| Formula | Space group | Case | Method | Linear-response mean-field estimate of the Curie point [K] |
|---|---|---|---|---|
| RuCrSr2O6 | Cmc2_1 | transition: Curie | r2SCAN linear response, mean field | 1054 |
| RuCrBa2O6 | P6_3mc | transition: Curie | PBE linear response, mean field | 1087 |